Simulation summary

Calculations on the point defect K(i) in alpha-quartz SiO2 (charge 0, spin 1/2, about C1 symmetry, nucleus: O with 2 Si at 1.58 to 1.68 Å, 1.68 Å from the atom with the most spin) with HSE (remark: this charge is never the stable one) yield a smallest-magnitude principal value of the ¹⁷O hyperfine tensor of -121 MHz, a ¹⁷O A-tensor eigenvalue of intermediate magnitude of -123 MHz, a ¹⁷O principal hyperfine coupling constant (largest in magnitude) of -165 MHz and a core correction A_1c to the ¹⁷O Fermi-contact hyperfine coupling of 9.14 MHz.
Calculations on an O atom (bonded to 3 Hf at 1.99 to 2.07 Å; 3.7 Å from the defect's centre; 3.3 Å into the amorphous HfO2 from the other interface) at an O vacancy (charge 0; 5.5 Å into the amorphous HfO2 from the interface) in a stack of bilayer of a-HfO2 on top of a-SiO2 with HSE06 ΔSCF (remark: atoms' shifts narrowly missed their lab check; one small model of the interface) yield an O 1s core-level shift with respect to the mean binding energy in the interior of a-HfO2 without the defect of -0.39 eV.
Calculations on Si(C)-Si(C) in 4H-SiC (space group P63mc, No. 186) (4H polytype, charge 0, Cs symmetry, local vibrational mode: the 3rd highest of 5, in a phonon gap) with HSE06 at r2SCAN's lattice (remark: its lab check passed, but had no case like this) yield a harmonic vibrational wavenumber of 675 cm-1.
With r2SCAN ΔSCF, we obtain for an O atom (bonded to 2 Hf at 2.05 to 2.14 Å and 1 Ti at 2.06 Å; 2.8 Å from the defect's centre; 2.1 Å into the amorphous HfO2 from the electrode's outer plane) at an N vacancy (in the electrode's outer plane against the amorphous HfO2) in a stack of a-HfO2/a-SiO2 MIM structure (TiN(001) electrodes, added O dose of 1.7 × 10¹⁴ atoms/cm²) (remark: atoms' shifts narrowly missed their lab check; one small model of the interface; the stack has a lower, rebuilt form; the oxide's binding energies are probably too high) a Fermi-level-referenced O 1s binding energy (calibrated with one measured line) of 530.65 eV.
Calculations on the polar Pca2₁ phase of ZrO2 with 6.25 cat.% Ba and 12.5 cat.% Ta (fully relaxed Zr26Ta4Ba2O64 supercell, one special quasi-random structure) with r²SCAN (remark: not checked against measurements) yield an a-axis lattice parameter of 5.326 Å, a b of 5.112 Å and a lattice constant c of 5.121 Å.
With PBE0-D4//rev-vdW-DF2, we obtain for solid Li(hmds)(C5H13NO) (C5H13NO has SMILES COCCN(C)C) (molecular crystal, sp. gr. P21/c, Z_prim = 4, one ordered configuration of the disordered crystal) (remark: the same calculation in rev-vdW-DF2 missed its lab check on differences between like compounds) a vibrationless sublimation energy Δ_subE at 0 K of 101.9 kJ/mol, a heat of sublimation at 298 K (approximated as static energy − 2RT) of 96.9 kJ/mol and a D4 dispersion contribution to the static sublimation energy of 96.1 kJ/mol.
With LAK on r2SCAN geometries, we obtain for an In atom (bonded to 5 O; 3.60 Å from the defect) at an O vacancy holding one H (charge +1; as H on metal; the missing O was bonded to 1 Ga and 2 Zn; nearest metals Ga at 1.8 Å, Zn at 1.9 Å, Zn at 2.1 Å, Zn at 2.9 Å and Ga at 3.3 Å) in amorphous oxide with a metal composition of In:Ga:Zn = 2:1:3 (remark: such values missed their lab check, which had only other elements; a learned potential made the glass) a ¹¹⁵In quadrupolar coupling constant C_Q of -222 MHz.
Calculations on an O atom (bonded to 3 Hf at 2.03 to 2.12 Å; 2.8 Å from the defect's centre; 5.8 Å into the amorphous HfO2 from the other interface) at interstitial H (charge -1; 4.2 Å into the amorphous HfO2 from the interface) in a stack of bilayer of a-HfO2 on top of a-Al2O3 with r2SCAN ΔSCF on HSE06 geometries (remark: atoms' shifts narrowly missed their lab check; one small model of the interface; includes a wider rearrangement of the stack) yield an O 1s core-level shift with respect to the mean binding energy in the interior of a-HfO2 without the defect of -0.28 eV.
With harmonic transition-state theory on rev-vdW-DF2, we obtain for SiHCl3* → SiCl3* + H* over RuSi(110) in the CsCl structure type, Ru/Si-terminated, carrying 2.1 TMM/nm² (0.97 nm² cell, tmm: trimethylenemethane) (remark: this method missed its lab check on clean surfaces' barriers; a lower path may have been missed; any barrier to entering the layer is left out; may be too fast, as any rise to the separated fragments isn't counted) a log10 of the reactive sticking coefficient at 300 °C, neglecting site blocking by the layer of -0.9.
With HSE06 + one-dimensional multiphonon theory, we obtain for the point defect N(O) in anatase TiO2 (space group I41/amd, No. 141) (total magnetic moment 0 μB for q = +1 and 1 μB for q = 0, metastable configuration at q = +1) (remark: one charge is never the lowest (negative U); a lower electronic state was found; the host also self-traps holes; such values missed their lab check badly, and real capture can be far faster) a σ_p(T = 300 K) for direct multiphonon capture of a hole at a defect of charge 0 of 3.1e-15 cm², a σ_p(T = 150 K) for direct multiphonon capture of a hole at a defect of charge 0 of 4.6e-15 cm², a σ_p(T = 450 K) for direct multiphonon capture of a hole at a defect of charge 0 of 2.4e-15 cm², a nonradiative hole capture coefficient at 300 K, direct multiphonon emission, for a centre initially in charge state 0 of 2.9e-08 cm³/s and an apparent activation energy E_σ for hole capture at charge 0, from the cross-section near 300 K of -0.02 eV.
With PBE0-D3(BJ)//ωB97X-D3(BJ), we obtain for the homogeneous gas reaction in which BBr3 and SiCl(CH3)3 swap ligands to yield BBr2Cl and SiBr(CH3)3 (remark: not checked against measurements) a Δ‡H at 298 K (singlet PES, referenced to separated reactants) of 90.8 kJ/mol.
With r2SCAN+rVV10, we obtain for the reaction Co* + 2 HCl(g) + NH3(g) → Co vacancy holding 2 H + CoCl2(NH3)(g) at a top Co atom (originally bonded to 5 O) on clean CoO(100) (1.42 nm^2 surface supercell) (remark: not checked against measurements; a structure isn't fully relaxed) an overall reaction energy per atom removed of -1.14 eV.
Calculations on gaseous CH3 (name: methyl radical) with binary-encounter-Bethe (BEB) theory on G0W0 levels//ωB97X-D3(BJ) (remark: not checked against measurements) yield a position of the maximum in the electron ionisation cross-section of 72 eV.
Calculations on an In atom (bonded to 5 O; 3.84 Å from the defect) at an O vacancy holding one H (charge -1; as H on metal; the missing O was bonded to 2 In and 1 Ga; nearest metals In at 1.6 Å, Ga at 1.8 Å, In at 2.2 Å, In at 3.5 Å and In at 3.5 Å) in amorphous In-Ga-O with In:Ga = 2:1 with LAK on r2SCAN geometries (remark: such values missed their lab check, which had only other elements; a learned potential made the glass; it may ionize in a larger cell; metals trap two of the electrons, and in HSE06 such forms are almost never as stable as charge +1) yield a ¹¹⁵In quadrupolar coupling constant C_Q of 180 MHz.
Calculations on migration of the N atom from a deeper site toward the Al-terminated (110) surface of Al3Ta (4.3 at./nm² of adsorbed N (3 per simulation cell), weakest-bound atom migrating from the deeper (2.15–5 Å) to the shallower (≤ 2.15 Å) subsurface region, most stable site in each, others as surface spectators) with BEEF-vdW + harmonic transition-state theory on rescaled rev-vdW-DF2 geometries and vibrations (remark: not checked against measurements) yield a rate constant at 200 °C expressed as log₁₀(k/s⁻¹) of 6.4, a rate constant at 300 °C expressed as log₁₀(k/s⁻¹) of 7.5 and a rate constant at 400 °C expressed as log₁₀(k/s⁻¹) of 8.3.
With G0W0@ωB97X-D3(BJ)//ωB97X-D3(BJ), we obtain for gaseous RuFCl3 (name: trichlorofluororuthenium) (remark: not checked against measurements; a ground state's spin is unsure) an IE of occupied level 7, numbered from the top with degenerate levels merged of 14.5 eV, an IE of occupied level 8, numbered from the top with degenerate levels merged of 16.0 eV, an IE of occupied level 9, numbered from the top with degenerate levels merged of 16.7 eV, an IE of occupied level 10, numbered from the top with degenerate levels merged of 25.6 eV and an IE of occupied level 11, numbered from the top with degenerate levels merged of 36.2 eV.
Calculations on CH3CH(CH3)OH on EtCp-precovered Ir(111) (1.9 EtCp/nm²) (cell cross-section 1.61 nm^2) with optB88-vdW//rev-vdW-DF2 (remark: the same calculation in rev-vdW-DF2 missed its lab check on clean surfaces) yield a chemisorption or physisorption energy (negative if bound) of -0.83 eV.
With r2SCAN on r2SCAN+rVV10 geometries, we obtain for a surface O atom (bonded to 2 Al, and to Hf of the adsorbate; level with the adsorbate-free surface's top heavy atom; one of 2 alike) beside the adsorbed product of the step O-H* + O-Hf(OH)3* → (O)2Hf(OH)2* + H2O (earlier: HfCl4 binds at O-H and loses Cl as HCl, then H2O replaces the grafted group's Cl with OH, releasing HCl (three times)) on hydroxylated α-Al2O3(0001), with 15.3 bridging OH per nm² (coverage 0.73 per nm²) (remark: the product may have lower forms) a ground-state QTAIM charge of O of -1.46 e, an O Bader charge (core-hole state, incl. hole charge) of -0.85 e and a range (max − min) of O 1s shifts over like atoms in the initial-state approximation of 0.34 eV.
With r2SCAN ΔSCF on r2SCAN+rVV10 geometries, we obtain for a Si atom (in H8NSi3; bonded to 2 H and N, and to O of the surface) of reacted trisilylamine (split into H8NSi3 (on Cu and O) and H (on Cu)) on clean Cu2O(111) (adsorbate coverage of 0.81 per nm²) (remark: its lab check passed, but had no case like this; another termination may be more stable; the surface is metastable, as it has a lower form; other products may be lower) a Si 2p3/2 binding energy (referenced to the vacuum level of the adsorbate-free surface, calibrated to one measured line) of 106.73 eV.
With r2SCAN+rVV10//rev-vdW-DF2, we obtain for AlH(CH3)2Cl* + RuCl3* -> Al(CH3)2Cl* + RuHCl3* on Al/Ru-terminated RuAl (110) (remark: this method puts whole depositions too far uphill; the slab's lower magnetic state isn't used) a reaction energy for separately adsorbed reactants and products of -0.58 eV.
Calculations on C on O's site next to Ge on Zr's site in monoclinic ZrO2 (space group P21/c) (charge +1, spin 1/2, on the O site with 4 Zr at a mean 2.21 Å, about C1 symmetry) with PBEsol on HSE06 geometries (remark: this charge is never the stable one) yield a spin population summed over all C atoms of 0.66 electrons, a spin population summed over all Ge atoms of 0.01 electrons, a spin population summed over all O atoms of 0.25 electrons and a spin population summed over all Zr atoms of 0.07 electrons.
With HSE, we obtain for Be(Ga)-Ge(Ga) in monoclinic Ga2O3 (charge +1, spin 1/2, on the Ga site with 4 O at a mean 1.84 Å and the Ga site with 4 O at a mean 1.84 Å, about C1 symmetry, nucleus: Ga with 6 O at 1.94 to 2.09 Å, 4.17 Å from the atom with the most spin) (remark: the isotropic part lacks core polarization) an isotropic hyperfine parameter a(⁶⁹Ga) of -4.04 MHz and a Ga-69 dipolar hyperfine constant A_dip (A∥ = A_iso + 2A_dip) of 0.23 MHz.
Calculations on an In atom (with a share of the trapped electrons; neighbours O at 2.15, 2.17, 2.21 and 2.27 Å; nearest metal In at 3.02 Å; 1.74 Å from the defect) at an O vacancy holding one H (charge -1; as H on metal; the missing O was bonded to 4 In; nearest metals In at 1.7 Å, In at 2.3 Å, In at 2.4 Å, In at 2.7 Å and In at 3.2 Å) in amorphous In-Ga-O with In:Ga = 3:1 with r²SCAN (remark: such values missed their lab check, which had only other elements; a learned potential made the glass; it may ionize in a larger cell; metals trap two of the electrons, and in HSE06 such forms are almost never as stable as charge +1) yield a ¹¹⁵In quadrupolar coupling constant C_Q of -223 MHz and an electric-field-gradient (EFG) asymmetry η of 0.64.
With r²SCAN, we obtain for wurtzite AlN alloyed with Ga and La at 4.17% and 4.17% of the cation sites, respectively (stress-free, one Al44Ga2La2N48 SQS, homogeneous ferroelectric reversal along the path through the layered-hexagonal nonpolar reference) (remark: not checked against measurements) a polarization reversal barrier of 285.3 meV per formula unit, an energy offset of the reversed-polarization state from the starting state, without dopant migration of 1.0 meV per formula unit and a c-axis spontaneous polarization, half the polarization change on switching of 131.1 μC/cm².
With HSE06 ΔSCF on r2SCAN+rVV10 geometries, we obtain for an N atom (in C6H18N3Sn; bonded to 2 C and Sn; one of 3 alike) of the adsorbed product of the step O-H* + Sn(NMe2)4 → O-Sn(NMe2)3* + HNMe2 on Si(100)-(2×1), with one OH and one H on each dimer, and every OH on the same side of the row (coverage 0.85 per nm²) (remark: its lab check passed, but had no case like this; the surface is metastable, as it has a lower form; the product may have lower forms) a N 1s binding energy (referenced to the vacuum level of the adsorbate-free surface, calibrated to one measured line) of 403.31 eV.
Calculations on an O atom (bonded to 4 In; 3.95 Å from the defect) at an O vacancy (charge 0; the missing O was bonded to 2 In and 1 Zn; nearest metals In at 1.5 Å, In at 1.9 Å, Zn at 2.1 Å, Zn at 3.6 Å and In at 3.6 Å) in amorphous In-Zn-O with In:Zn = 2:1 with r²SCAN (remark: not checked against measurements; a learned potential made the glass; includes a lasting rearrangement of the glass; with the core hole its sign may differ) yield an initial-state O 1s core-level binding energy shift relative to the O average in the defect-free film of 0.42 eV and an initial-state O 1s core-level binding energy shift relative to the same atom in the defect-free structure of 0.02 eV.
With r2SCAN+rVV10, we obtain for a regular Si–O bond in the interfacial region of HfSiO4 on Si(001) (0.1 Å into the Si from interface 1, the upper (001) face of Si against HfSiO4, total charge 0, reaction: Si-O + H2 → Si-H + H-O) (remark: one path at one site in one model; not checked against measurements) an energy change from the isolated neutral site and gaseous H2 to the initial state of 0.10 eV, an apparent activation energy relative to the separated neutral site and gas-phase H2 of 2.28 eV and a relative energy of the final state (zero: separated neutral site and H2 gas molecule) of 1.24 eV.
Calculations on the band of the Zn-C stretch of CH2 bonded to C and Zn (one mode per cell) at the reacting site after the step ZnEt2 → ZnEt* + Et* on clean Mo(110) surface (supercell cross-section 1.1 nm²) with r2SCAN+rVV10 (remark: not checked against measurements; the product may have lower forms) yield a per-cell infrared absorption intensity for light polarized normal to the surface of 6.4 km/mol.
With HSE, we obtain for the point defect Hg(Mg) in B1 MgO (charge +1, spin 1/2, about D4h symmetry) a spin population summed over all Hg atoms of 0.23 electrons, a spin population summed over all Mg atoms of 0.00 electrons and a spin population summed over all O atoms of 0.77 electrons.
With rev-vdW-DF2, we obtain for Mg substituting for one Mo atom at a depth of 1.2 Å in Si-terminated hexagonal MoSi2(10-11) (magnesium relaxes away from the ideal site) (remark: this method missed its lab check on pure metals) a formation energy of substitutional Mg on the Mo site (referenced to the elemental solids) of 1.13 eV and a segregation energy ΔE_seg referenced to a like site 4.6 Å beneath the surface (negative values favour this site) of -1.43 eV.
Calculations on Al(N(CH3)2)(Me-amd) adsorbed on Al-terminated NiAl(100) (Me-amd: N,N'-dimethylacetamidinate) with optB88-vdW//rev-vdW-DF2 (remark: the same calculation in rev-vdW-DF2 missed its lab check) yield a ΔE_f [Al(s), CH4(g), NH3(g), H2(g) reference] of 1.74 eV.
With harmonic transition-state theory on optB88-vdW//rev-vdW-DF2, we obtain for the reaction SiH3CH3* → CH3* + SiH3* on Si-terminated C54-TiSi2(111) precovered with 5.9 I per nm² (1.36 nm² cell) (remark: the same calculation in rev-vdW-DF2 missed its lab check on clean surfaces' barriers; the layer has a lower arrangement that the search missed; DFT didn't follow the whole path) a log10 k_fwd (s⁻¹) at 200 °C of -8.9, a log10 k_fwd (s⁻¹) at 300 °C of -5.7, a log10 k_fwd (s⁻¹) at 400 °C of -3.4 and a log10 of the reactive sticking coefficient at 300 °C, neglecting site blocking by the layer of -16.9.